According to DFT-PBE, tetragonal Cs3Sr2H7 (cesium strontium hydride) in I4/mmm, no. 139 has a computed minimum direct band gap of 2.80 eV.
According to r²SCAN+rVV10, GdPtCu2Zn2 in C2221 has a ρ_calc of 11.35 g/cm³, a decomposition energy (negative if stable) of 27 meV atom⁻¹, an energy of cohesion of 4.18 eV per atom and a density of states at the Fermi level of 0.38 per eV per atom.
At the DFT-HSE06 level, orthorhombic Cs2ZnSi2P4 in C222, no. 21 shows a computed bandgap of 0.87 eV.
At the DFT-r2SCAN level, tetragonal RaBa2Br6 (radium barium bromide) in I4/mmm, no. 139 shows an optical dielectric constant calculated with r2SCAN of 3.09.
According to DFT-PBE, tetragonal Li3F5 (lithium fluoride) in P42/m, no. 84 has a computed bandgap of 1.86 eV.
According to r²SCAN+U, Rb2MnBr4 in I4/mmm has a volume per atom of 35.0 A^3/atom.
At the DFT-r2SCAN level, RbMoS2 in R-3m shows a computed bandgap of 1.51 eV.
At the r²SCAN+U level, triclinic Li2Ni2F9 (lithium nickel fluoride) in P1, no. 1 shows a volume per atom of 10.2 A^3/atom.